DFT results

hydroxylated m-HfO2(-111) slab with 2.3 singly coordinated and 2.3 bridge-bonded OH groups per nm² of surface, surface Hf atom (bonded to 6 O, and to N of the adsorbate; 1.5 Å below the adsorbate-free surface's top heavy atom; one of 2 alike) beside intact adsorbed SiH2(NEt2)2, coverage 0.57 per nm² by r2SCAN+rVV10 → minimum Hf–O bond length 2.01 angstrom, Hf-O bond length (max) 2.33 angstrom, surface–adsorbate Hf–N bond length 2.33 angstrom